* Cu3S2 (space group R32): rSCAN average DOS within approximately ±0.2 eV of the Fermi level 1.004 states/eV per atom
* Ge3Ti2Zn (space group Amm2), -1% biaxial strain in the (100) plane: r2SCAN average DOS within approximately ±0.2 eV of the Fermi level 0.471 states/eV per atom, elastic strain energy 2.023 meV/atom, mean in-plane stress (negative in compression) -2.125 GPa
* NiAs-type ScTe (space group P63/mmc), +2% biaxial strain in the (11-20) plane, other dimensions held: r2SCAN average DOS within approximately ±0.2 eV of the Fermi level 0.822 states/eV per atom, average band velocity magnitude at EF 2.880 10⁵ m/s, elastic strain energy 10.16 meV/atom, mean in-plane stress (negative in compression) 3.016 GPa
* MgTiAg4 (space group Cmmm): HSE06 average DOS within approximately ±0.2 eV of the Fermi level 0.329 states/eV per atom, GH 34.10 GPa, VRH Young's modulus 91.69 GPa, polycrystalline Poisson's ratio ν (Hill average) 0.344, longitudinal sound speed in the polycrystalline material 4.220 km s⁻¹, transverse acoustic velocity vT in polycrystalline form 2.056 km s⁻¹
* CMo2 (space group P-31m): HSE06 average DOS within approximately ±0.2 eV of the Fermi level 0.490 states/eV per atom
* CdMg2Pd3Zn2 (space group Immm): r2SCAN+rVV10 average DOS within approximately ±0.2 eV of the Fermi level 0.266 states/eV per atom
* HgI4Nb (space group C2/m): rev-vdW-DF2 average DOS within approximately ±0.2 eV of the Fermi level 0.510 states/eV per atom
* Al2BaNiZn (space group I4mm): PBEsol+SOC average DOS within approximately ±0.2 eV of the Fermi level 0.765 states/eV per atom
* TiNbGeC (space group P63mc): r2SCAN average DOS within approximately ±0.2 eV of the Fermi level 0.504 states/eV per atom
* BaGa2In2 (space group I4/mmm), +1.2% biaxial strain in the (110) plane: HSE06 average DOS within approximately ±0.2 eV of the Fermi level 0.220 states/eV per atom, elastic strain energy 2.181 meV/atom, mean in-plane stress (negative in compression) 1.065 GPa
* Se4Sn3Te2 (space group P-3m1): r2SCAN+D3(BJ)+SOC average DOS within approximately ±0.2 eV of the Fermi level 0.152 states/eV per atom
* CMg2Rh6 (space group Fm-3m): rev-vdW-DF2 average DOS within approximately ±0.2 eV of the Fermi level 0.734 states/eV per atom
* SrPdCuZn (space group R3m): BLYP average DOS within approximately ±0.2 eV of the Fermi level 0.424 states/eV per atom, average band velocity magnitude at EF 6.731 10⁵ m/s
* hexagonal GePd2, +3% biaxial strain in the (0001) plane, other dimensions held: SOGGA11 average DOS within approximately ±0.2 eV of the Fermi level 0.276 states/eV per atom, elastic strain energy 25.09 meV/atom, mean in-plane stress (negative in compression) 8.379 GPa
* IrY (space group P63/mmc), on the lattice of LaIr: PBEsol (remark: doubtful) average DOS within approximately ±0.2 eV of the Fermi level 0.957 states/eV per atom
* Cu4Mg2PtRu (space group I4/mmm): LDA average DOS within approximately ±0.2 eV of the Fermi level 0.568 states/eV per atom, highest spin moment of any atom 0.000 Bohr magnetons
* Nb2ZrTiN4 (space group P3m1), on the lattice of Hf2ZrTiN4: WC average DOS within approximately ±0.2 eV of the Fermi level 0.348 states/eV per atom
* VMoSi4 (space group C2/m), on the lattice of TaMoSi4: vdW-DF-C09 average DOS within approximately ±0.2 eV of the Fermi level 0.380 states/eV per atom
* CN2Zr4 (space group I4/mmm): optB86b-vdW average DOS within approximately ±0.2 eV of the Fermi level 0.524 states/eV per atom
* RhTa (space group Pnma): LDA average DOS within approximately ±0.2 eV of the Fermi level 0.563 states/eV per atom
* CuHf2NbRu2 (space group P4mm): HSE06 average DOS within approximately ±0.2 eV of the Fermi level 0.176 states/eV per atom
* C2HfSb2Sc3 (space group P3m1): mBEEF average DOS within approximately ±0.2 eV of the Fermi level 0.464 states/eV per atom
* MnTe2 (space group P-3m1): BEEF-vdW average DOS within approximately ±0.2 eV of the Fermi level 0.442 states/eV per atom, average band velocity magnitude at EF 5.281 10⁵ m/s, spin polarization P close to the Fermi level 61.18 %, GH 11.58 GPa, VRH Young's modulus 30.40 GPa, elastic tensor component C11 59.23 GPa
* NNaS3 (space group R-3c): LDA average DOS within approximately ±0.2 eV of the Fermi level 0.107 states/eV per atom
* S2SnTe2Zr (space group P3m1), -1.5% uniaxial strain along [11-20]: r2SCAN+D3(BJ) average DOS within approximately ±0.2 eV of the Fermi level 0.171 states/eV per atom, elastic strain energy 1.268 meV/atom, σ (uniaxial, tension positive) -0.972 GPa
* Ta2Au2In (space group I4/mmm), on the lattice of Ta2Rh2In: PBEsol average DOS within approximately ±0.2 eV of the Fermi level 0.945 states/eV per atom, Drude ħω_p (rms average over x, y and z) 4.992 eV, intraband plasma frequency ωp (E ∥ ab) 5.458 eV, unscreened plasma frequency along c 3.895 eV, direction-averaged resistivity scaling figure of merit (ρ0λ) 9.134 10⁻¹⁶ Ω m², (ρλ)_ab 7.635 10⁻¹⁶ Ω m²
* NiPtW (space group P4/nmm): HSE06 average DOS within approximately ±0.2 eV of the Fermi level 0.417 states/eV per atom, spin polarization P close to the Fermi level -36.56 %, highest spin moment of any atom 1.118 Bohr magnetons
* SnTi3 (space group I4/mmm): r2SCAN+D3(BJ)-ATM average DOS within approximately ±0.2 eV of the Fermi level 1.023 states/eV per atom, average band velocity magnitude at EF 2.589 10⁵ m/s
* CrFe2Pd2 (space group I4/mmm), at 4.5 GPa: PBEsol+SOC (remark: doubtful: the result may owe much to the strain of another method's geometry) average DOS within approximately ±0.2 eV of the Fermi level 1.057 states/eV per atom, highest spin moment of any atom 2.467 Bohr magnetons
* GeMn2Se4 (space group Cmmm), on the lattice of Mn2SnSe4: AM05 average DOS within approximately ±0.2 eV of the Fermi level 0.350 states/eV per atom, highest spin moment of any atom 4.187 Bohr magnetons
* LaPtBi2 (space group P4/nmm): TASK average DOS within approximately ±0.2 eV of the Fermi level 0.598 states/eV per atom
* CrHf2In (space group P4/mmm): r2SCAN average DOS within approximately ±0.2 eV of the Fermi level 0.621 states/eV per atom, average band velocity magnitude at EF 3.357 10⁵ m/s